According to r2SCAN+rVV10 with HSE06 band edges, C2/m HgCdO2(100) on P4/nmm PbBrF(001) has a valence band offset (HgCdO$_2$ relative to PbBrF) of 0.360 eV and a conduction band offset (HgCdO$_2$ relative to PbBrF) of -1.05 eV.
At the r2SCAN+rVV10 with HSE06 band edges level, tetragonal RuIn3 (001) on top of cubic Rb2PtCl6 (100) shows a valence band offset (RuIn$_3$ relative to Rb$_2$PtCl$_6$) of 2.69 eV and a conduction band offset (RuIn$_3$ relative to Rb$_2$PtCl$_6$) of 0.230 eV.
According to r2SCAN+rVV10 with HSE06 band edges, F-43m AlP(100) on I41/amd TiO2(112) has a valence band offset (AlP relative to TiO$_2$) of 2.43 eV and a conduction band offset (AlP relative to TiO$_2$) of 1.10 eV.
At the r2SCAN+rVV10 with HSE06 band edges level, a Bi$_2$GeTe$_4$(0001) [R-3m]/HfO$_2$(010) [Pbca] heterostructure shows a valence band offset (Bi$_2$GeTe$_4$ relative to HfO$_2$) of 2.99 eV and a conduction band offset (Bi$_2$GeTe$_4$ relative to HfO$_2$) of -2.67 eV.
At the r2SCAN+rVV10 with HSE06 band edges level, a HfO$_2$(110) [Fm-3m]/CoCr$_2$O$_4$(110) [Fd-3m] heterostructure shows a valence band offset (HfO$_2$ relative to CoCr$_2$O$_4$) of -1.21 eV and a conduction band offset (HfO$_2$ relative to CoCr$_2$O$_4$) of 0.370 eV.
According to r2SCAN+rVV10 with HSE06 band edges, a SiC$_2$N$_4$(111) [Pn-3m]/Al$_2$O$_3$(0001) [R-3c] heterostructure has a valence band offset (SiC$_2$N$_4$ relative to Al$_2$O$_3$) of 0.416 eV and a conduction band offset (SiC$_2$N$_4$ relative to Al$_2$O$_3$) of -2.22 eV.
According to r2SCAN+rVV10 with HSE06 band edges, P42/mnm RuIn3(001) on Fm-3m YN(100) has a valence band offset (RuIn$_3$ relative to YN) of 0.906 eV and a conduction band offset (RuIn$_3$ relative to YN) of 0.400 eV.
At the r2SCAN+rVV10 with HSE06 band edges level, a Ge(100) [Fd-3m]/InGaN$_2$(100) [Pmc2$_1$] [wurtzite (11-20)] heterostructure shows a valence band offset (Ge relative to InGaN$_2$) of 1.66 eV and a conduction band offset (Ge relative to InGaN$_2$) of 0.737 eV.
At the r2SCAN+rVV10 with HSE06 band edges level, a BN(0001) [P6$_3$/mmc]/MoS$_2$(0001) [R3m] heterostructure shows a valence band offset (BN relative to MoS$_2$) of -0.557 eV and a conduction band offset (BN relative to MoS$_2$) of 3.55 eV.
At the r2SCAN+rVV10 with HSE06 band edges level, a BeS(110) [F-43m]/Na$_3$As(0001) [P6$_3$/mmc] heterostructure shows a valence band offset (BeS relative to Na$_3$As) of -3.69 eV and a conduction band offset (BeS relative to Na$_3$As) of -0.330 eV.
At the r2SCAN+rVV10 with HSE06 band edges level, a BaZrO$_3$(100) [Pm-3m]/AgBr(100) [Fm-3m] heterostructure shows a valence band offset (BaZrO$_3$ relative to AgBr) of -1.64 eV and a conduction band offset (BaZrO$_3$ relative to AgBr) of 1.10 eV.
At the r2SCAN+rVV10 with HSE06 band edges level, Pnma LaRhO3(110) on P63/mmc WSe2(0001) shows a valence band offset (LaRhO$_3$ relative to WSe$_2$) of 0.130 eV and a conduction band offset (LaRhO$_3$ relative to WSe$_2$) of 0.860 eV.
At the r2SCAN+rVV10 with HSE06 band edges level, a Cu$_3$TaSe$_4$(110) [P-43m]/BiGaO$_3$(001) [Pcca] heterostructure shows a valence band offset (Cu$_3$TaSe$_4$ relative to BiGaO$_3$) of 1.85 eV and a conduction band offset (Cu$_3$TaSe$_4$ relative to BiGaO$_3$) of 1.30 eV.
According to r2SCAN+rVV10 with HSE06 band edges, a SrHfO$_3$(010) [Pnma]/MgGeP$_2$(001) [I-42d] heterostructure has a valence band offset (SrHfO$_3$ relative to MgGeP$_2$) of -2.55 eV and a conduction band offset (SrHfO$_3$ relative to MgGeP$_2$) of 1.11 eV.
At the r2SCAN+rVV10 with HSE06 band edges level, a CaCd$_2$As$_2$(0001) [P-3m1]/Cs$_2$ZrCl$_6$(111) [Fm-3m] heterostructure shows a valence band offset (CaCd$_2$As$_2$ relative to Cs$_2$ZrCl$_6$) of 4.29 eV and a conduction band offset (CaCd$_2$As$_2$ relative to Cs$_2$ZrCl$_6$) of 0.270 eV.
According to r2SCAN+rVV10 with HSE06 band edges, a WS$_2$(0001) [P6$_3$/mmc]/MoSe$_2$(0001) [P6$_3$/mmc] heterostructure has a valence band offset (WS$_2$ relative to MoSe$_2$) of -0.256 eV and a conduction band offset (WS$_2$ relative to MoSe$_2$) of -0.153 eV.
At the r2SCAN+rVV10 with HSE06 band edges level, cubic SrO (100) on top of tetragonal Cu2ZnGeS4 (001) shows a valence band offset (SrO relative to Cu$_2$ZnGeS$_4$) of -1.43 eV and a conduction band offset (SrO relative to Cu$_2$ZnGeS$_4$) of 1.68 eV.
According to r2SCAN+rVV10 with HSE06 band edges, a LiBr(100) [Fm-3m]/BaSrTi$_2$O$_6$(110) [I4mm] [perovskite (100)] heterostructure has a valence band offset (LiBr relative to BaSrTi$_2$O$_6$) of 0.742 eV and a conduction band offset (LiBr relative to BaSrTi$_2$O$_6$) of 3.57 eV.
At the r2SCAN+rVV10 with HSE06 band edges level, P63/mmc Al5C3N(0001) on Cmcm SnSe(010) shows a valence band offset (Al$_5$C$_3$N relative to SnSe) of -0.667 eV and a conduction band offset (Al$_5$C$_3$N relative to SnSe) of 1.14 eV.
At the r2SCAN+rVV10 with HSE06 band edges level, a Dy$_2$O$_2$Te(102) [I4/mmm]/InSe(0001) [P-6m2] heterostructure (remark: 4f levels left out) shows a valence band offset (Dy$_2$O$_2$Te relative to InSe) of 1.32 eV and a conduction band offset (Dy$_2$O$_2$Te relative to InSe) of 1.88 eV.
At the r2SCAN+rVV10 with HSE06 band edges level, Cmce Ba5Sb4(201) on F-43m ScAuSn(110), fit 2 shows a valence band offset (Ba$_5$Sb$_4$ relative to ScAuSn) of -0.777 eV and a conduction band offset (Ba$_5$Sb$_4$ relative to ScAuSn) of -0.218 eV.
According to r2SCAN+rVV10 with HSE06 band edges, a ZnS(110) [F-43m]/AlGa$_3$N$_4$(010) [Cm] [wurtzite (11-20)] heterostructure, coincidence cell 2 has a valence band offset (ZnS relative to AlGa$_3$N$_4$) of 0.773 eV and a conduction band offset (ZnS relative to AlGa$_3$N$_4$) of 0.445 eV.
At the r2SCAN+rVV10 with HSE06 band edges level, a BaTiO$_3$(110) [P4mm]/CuGaSe$_2$(110) [I-42d] heterostructure shows a valence band offset (BaTiO$_3$ relative to CuGaSe$_2$) of -2.90 eV and a conduction band offset (BaTiO$_3$ relative to CuGaSe$_2$) of -0.977 eV.
According to r2SCAN+rVV10 with HSE06 band edges, an Ag$_3$PS$_4$(010) [Pmn2$_1$]/AlP(111)A [F-43m] heterostructure has a valence band offset (Ag$_3$PS$_4$ relative to AlP) of -0.290 eV and a conduction band offset (Ag$_3$PS$_4$ relative to AlP) of -0.259 eV.
At the r2SCAN+rVV10 with HSE06 band edges level, an Ag$_3$AsSe$_3$(11-20) [R3c]/BaMg$_2$P$_2$(10-11) [P-3m1] heterostructure, coincidence cell 2 shows a valence band offset (Ag$_3$AsSe$_3$ relative to BaMg$_2$P$_2$) of 0.341 eV and a conduction band offset (Ag$_3$AsSe$_3$ relative to BaMg$_2$P$_2$) of -0.0691 eV.
According to r2SCAN+rVV10 with HSE06 band edges, a ZrO$_2$(001) [P4$_2$/nmc]/Ag$_2$BaSnS$_4$(001) [I222] heterostructure has a valence band offset (ZrO$_2$ relative to Ag$_2$BaSnS$_4$) of -3.23 eV and a conduction band offset (ZrO$_2$ relative to Ag$_2$BaSnS$_4$) of 1.14 eV.
At the r2SCAN+rVV10 with HSE06 band edges level, a K$_3$AuO(110) [Pm-3m]/B(01-12) [R-3m] heterostructure shows a valence band offset (K$_3$AuO relative to B) of -0.361 eV and a conduction band offset (K$_3$AuO relative to B) of -1.01 eV.
According to r2SCAN+rVV10 with HSE06 band edges, a GaGeTe(0001) [R-3m]/BaSe$_3$(100) [P-42$_1$m] heterostructure has a valence band offset (GaGeTe relative to BaSe$_3$) of 0.954 eV and a conduction band offset (GaGeTe relative to BaSe$_3$) of -0.0997 eV.
At the r2SCAN+rVV10 with HSE06 band edges level, a Ca$_3$WO$_6$(010) [P2$_1$/c]/BiAlO$_3$(11-20) [R3c] heterostructure, coincidence cell 2 shows a valence band offset (Ca$_3$WO$_6$ relative to BiAlO$_3$) of -0.704 eV and a conduction band offset (Ca$_3$WO$_6$ relative to BiAlO$_3$) of 0.235 eV.
According to r2SCAN+rVV10 with HSE06 band edges, R3m Ga3PO7(11-20) on Fm-3m NaF(100) has a valence band offset (Ga$_3$PO$_7$ relative to NaF) of 2.05 eV and a conduction band offset (Ga$_3$PO$_7$ relative to NaF) of -1.31 eV.
At the r2SCAN+rVV10 with HSE06 band edges level, a ScAuSn(110) [F-43m]/Sb$_2$S$_3$(100) [Pnma] heterostructure shows a valence band offset (ScAuSn relative to Sb$_2$S$_3$) of 0.986 eV and a conduction band offset (ScAuSn relative to Sb$_2$S$_3$) of -0.644 eV.
At the r2SCAN+rVV10 with HSE06 band edges level, P-3m1 Sm2O2S(0001) on Fm-3m HoN(100) (remark: 4f levels left out) shows a valence band offset (Sm$_2$O$_2$S relative to HoN) of -1.71 eV and a conduction band offset (Sm$_2$O$_2$S relative to HoN) of 1.40 eV.